Calculated properties

When He_i migration in cubic scandium(III) oxide (path: the lowest for long-range travel, charge 0) is calculated with r²SCAN (remark: not checked against measurements), the Em(ΔV/V0 = -1.5%, hydrostatic strain) is 1.148 eV, the Em(ΔV/V0 = +1.5%, hydrostatic strain) is 1.071 eV, the minimum hopping barrier among orientations at ε_biaxial = -2% in the (001) plane is 1.078 eV, the minimum hopping barrier among orientations at ε_biaxial = +2% in the (001) plane is 0.988 eV, the Em under [110] uniaxial stress at -1% strain (most favourable orientation) is 1.100 eV and the Em under [110] uniaxial stress at +1% strain (most favourable orientation) is 1.067 eV.